Simulation summary

Q: What does MGGAC give for Y2Ir3Zn (R-3m, no. 166)?
A: The density of states N(E) averaged over approximately EF ± 0.4 eV is 0.643 states/eV per atom.

Task: estimate the r²SCAN result for Bi substituting for Ta in KTaO3 (Pm-3m) (1 in 8).
Answer: a-axis lattice constant 4.009 Å, average bond length at the dopant site (6 nearest neighbors) 2.060 Å and change in average atomic volume 1.412 %

Q: What does LDA give for CrIr2Rh (I-4m2, no. 119) (remark: doubtful: it includes the strain energy of another functional's geometry)?
A: The enthalpy of formation is -0.11 eV atom⁻¹.

Q: What does r²SCAN give for a (100) film of rubidium copper trifluoride (RbCuF3) (thickness ≈ 12 Å, Cl substituted for the outermost F)?
A: The WF is 6.92 eV.

Q: What does PBEsol give for NaLiCuF6 (P312, no. 149)?
A: The volume is 12.1 Å^3/atom.

Q: What does HSE06 give for a Sb dopant on a Cu site (SbCu) in SrCu2O3 (Cmmm, no. 65) (1/12 substitution)?
A: The density of states N(E) averaged over approximately EF ± 0.4 eV is 0.223 states/eV per atom.

Q: What does HSE06 give for La2ScAlO6 (P2_1/c, no. 14)?
A: The calculated maximum gap around the Fermi energy is 5.912 eV and the calculated occupied-unoccupied gap is 5.912 eV.

Q: What does PET-OMat-S (machine-learned potential) give for ZrMn6AlInSn4 (P-6m2)?
A: The enthalpy of formation is -0.13 eV atom⁻¹.

Task: estimate the HSE06 result for Zr3O (P6_322, no. 182).
Answer: calculated bandgap energy 0.00 eV

Q: What does HSE06 give for a Cu dopant on a Ge site (CuGe) in scheelite-type hafnium germanate (1/4 substitution)?
A: The a-axis lattice constant is 4.871 Å, the cell parameter along the c axis is 10.45 Å, the average bond length at the dopant site (4 nearest neighbors) is 1.852 Å and the change in average atomic volume is 0.186 %.

Q: What does MACE-MPA-0+D3(BJ) (machine-learned potential) give for Mg2CdSe3 (Cc, no. 9)?
A: The enthalpy of formation is -1.02 eV atom⁻¹.

Task: estimate the r2SCAN+D3(BJ)+SOC result for HfPt7 (C2/m, no. 12).
Answer: density of states N(E) averaged over approximately EF ± 0.4 eV 0.768 states/eV per atom

Q: What does GAM give for a sheet of YFBr2?
A: The IP is 7.24 eV.

Q: What does PET-OMat-S (machine-learned potential) give for the (0001) face of Sc4Ir3 (R-3m, no. 166) (d_slab = 14.6 Å)?
A: The γ_surf is 0.97 J/m2.

Q: What does HISS give for HfCo4Ag (F-43m, no. 216)?
A: The density of states N(E) averaged over approximately EF ± 0.4 eV is 0.272 states/eV per atom, the spin polarization P close to the Fermi level is 20.26 % and the maximum atom-resolved spin moment is 1.996 μ_B.

Task: estimate the r2SCAN+rVV10+SOC result for the (11-20) face of nickel monotelluride (NiTe) (R3m, no. 160) (d_slab = 20.7 Å).
Answer: density of states N(E) averaged over approximately EF ± 0.2 eV 0.517 states/eV per atom

Q: What does HISS+SOC give for a sheet of Tl2HfSe3 (P2_1/m, no. 11) (number of layers: 2)?
A: The IP is 4.38 eV.

Q: What does LDA give for the (11-20) face of CsReCl6 (R-3, no. 148) (d_slab = 9.3 Å)?
A: The WF is 6.08 eV.

Task: estimate the r²SCAN result for a neutral Sc interstitial in Sc6As5Se (C2/m) (36-atom cell).
Answer: max. displacement of host atoms 0.435 Å

Task: estimate the r²SCAN result for a neutral Si vacancy (site 2 of 5) in Sn2Si5C4Ge3 (P1) (28-atom cell).
Answer: max. displacement of host atoms 1.748 Å

Task: estimate the PBEsol result for a neutral C-on-Si antisite defect (CSi) (site 2 of 2) in MoSi7C8 (I-4m2, no. 119) (32-atom host supercell, chemical potentials taken from the elemental phases) (remark: doubtful).
Answer: E_f 4.13 eV

Q: What does PBEsol give for the (10-10) face of Sc2Fe3Cu (P6_3/mmc, no. 194) (d_slab = 4.2 Å)?
A: The net spin moment is 0.99 μB per atom.

Task: estimate the LDA result for the (100) surface of Ge2Si (P21) (11.7 Å film, hydrogen-capped) (remark: doubtful: it includes the strain energy of another functional's geometry).
Answer: E_surf with the bulk solid and H2 molecules as reference states 0.258 J/m2

Task: estimate the HSE06 result for the (11-20) face of Mg2NiO3 (P-3m1, no. 164) (d_slab = 7.5 Å).
Answer: mean NN distance 2.024 Å, slab thickness between the outermost nuclei 5.864 Å and minimum nearest-neighbour distance 1.989 Å